Q: What does r²SCAN+rVV10 give for C24H30N4NiO2 [P-1]?
A: The electrons per atom (filled shells, C 2p) is 2.8, the band centre from the valence band top (filled shells, C 2p) is -5.69 eV, the electrons per atom (filled shells, O 2p) is 4.7 and the band centre from the valence band top (filled shells, O 2p) is -5.19 eV.